{"formula": "a shorted capacitor of wurtzite Al0.67Sc0.33N (0001) between Mo(110) electrodes", "case": "8 cation planes thick, ordered alloy with zigzag chains of the rarer cation, bcc Mo strained to fit the film, single domain, with Y in place of all the outermost cations at its top interface, polarized toward the top interface", "xc": "LDA on r2SCAN+rVV10 geometries", "remark": "the same calculation in HSE06 missed its lab check; an interface reacted", "electron Schottky barrier height with polarization pointing away from the interface [eV]": 0.76, "n-type SBH (polarization into the interface) [eV]": 1.33, "hole injection barrier at the electrode from which the polarization points away [eV]": 2.07, "hole barrier height for polarization directed toward the interface [eV]": 1.51}
{"formula": "polar o-phase (Pca21) ZrO₂ (111) layer between two grounded Pd (111) contacts", "case": "single-domain film of 6 cation layers, sharp interfaces, fcc Pd electrodes strained to the film lattice, P relative to cubic fluorite", "xc": "r2SCAN+rVV10", "remark": "the same calculation in HSE06 missed its lab check", "electron Schottky barrier height with polarization pointing away from the interface [eV]": 2.15, "n-type SBH (polarization into the interface) [eV]": 2.00, "hole injection barrier at the electrode from which the polarization points away [eV]": 2.24, "hole barrier height for polarization directed toward the interface [eV]": 2.39}
{"formula": "polar Pca2_1 Hf₀.₅Zr₀.₅O₂(111) slab between the (0001) faces of two ruthenium electrodes shorted together", "case": "6 cation planes, ordered alloy, hcp Ru strained to fit the film, single-domain abrupt model, P vs cubic fluorite, top-interface electrode layer of Nb instead of Ru, P↓ away from the top", "xc": "TASK on r2SCAN+rVV10 geometries", "remark": "the same calculation in HSE06 missed its lab check", "electron Schottky barrier height with polarization pointing away from the interface [eV]": 1.22, "n-type SBH (polarization into the interface) [eV]": 2.38, "hole injection barrier at the electrode from which the polarization points away [eV]": 4.11, "hole barrier height for polarization directed toward the interface [eV]": 2.95}
{"formula": "polar Pca2_1 HfO₂(111) slab between the (0001) faces of two ruthenium electrodes shorted together", "case": "6 cation planes thick, hcp Ru strained to fit the film, abrupt single-domain model, polarization counted from cubic fluorite, with 1/2 O removed for each outermost cation at its top interface, polarized away from the top interface", "xc": "PBEsol on r2SCAN+rVV10 geometries", "remark": "the same calculation in HSE06 missed its lab check", "electron Schottky barrier height with polarization pointing away from the interface [eV]": 1.66, "n-type SBH (polarization into the interface) [eV]": 2.01, "hole injection barrier at the electrode from which the polarization points away [eV]": 2.71, "hole barrier height for polarization directed toward the interface [eV]": 2.35}
{"formula": "a shorted capacitor of polar (Pca21) Hf0.5Zr0.5O2 (001) between TiN(110) electrodes", "case": "8 cation planes thick, ordered alloy, rock-salt TiN strained to fit the film, abrupt single-domain model, polarization counted from cubic fluorite", "xc": "TASK on r2SCAN+rVV10 geometries", "remark": "the same calculation in HSE06 missed its lab check", "n-type SBH (polarization into the interface) [eV]": 0.78}
{"formula": "shorted capacitor of tetragonal (P4mm) PbTiO3 (001) between Ru(0001) electrodes", "case": "11 cation planes thick, ending in TiO2, hcp Ru strained to fit the film, abrupt single-domain model", "xc": "LDA on r2SCAN+rVV10 geometries", "remark": "the same calculation in HSE06 missed its lab check; a band edge is near the Fermi level in r2SCAN+rVV10, so carriers may spill into the film; electrons in the film probably pin an interface's barrier", "electron Schottky barrier height with polarization pointing away from the interface [eV]": 0.13, "n-type SBH (polarization into the interface) [eV]": 0.01, "hole injection barrier at the electrode from which the polarization points away [eV]": 1.50, "hole barrier height for polarization directed toward the interface [eV]": 1.62}
{"formula": "polar Pca2_1 Hf₀.₅Zr₀.₅O₂(001) slab between the (110) faces of two molybdenum electrodes shorted together", "case": "8 cation planes thick, ordered alloy, bcc Mo strained to fit the film, abrupt single-domain model, polarization counted from cubic fluorite, with Mg in place of all the outermost cations and 1 O removed for each outermost cation at its top interface, polarized toward the top interface", "xc": "r2SCAN+rVV10", "remark": "the same calculation in HSE06 missed its lab check; the film became distorted at an interface", "electron Schottky barrier height with polarization pointing away from the interface [eV]": 1.69, "n-type SBH (polarization into the interface) [eV]": 2.31, "hole injection barrier at the electrode from which the polarization points away [eV]": 2.92, "hole barrier height for polarization directed toward the interface [eV]": 2.30}
{"formula": "a shorted capacitor of wurtzite Al0.67Sc0.33N (0001) between Ti-ended TiN(111) electrodes", "case": "8 cation planes thick, ordered alloy with zigzag chains of the rarer cation, rock-salt TiN strained to fit the film, single domain, with 1/3 F added for each outermost cation at its top interface, polarized away from the top interface", "xc": "PBEsol with a finer k-mesh on r2SCAN+rVV10 geometries", "remark": "the same calculation in HSE06 missed its lab check; the electrode is strained by up to 5.6%; an interface reacted; a band edge is near the Fermi level in r2SCAN+rVV10, so carriers may spill into the film", "electron Schottky barrier height with polarization pointing away from the interface [eV]": 0.09, "n-type SBH (polarization into the interface) [eV]": 1.53, "hole injection barrier at the electrode from which the polarization points away [eV]": 2.72, "hole barrier height for polarization directed toward the interface [eV]": 1.28}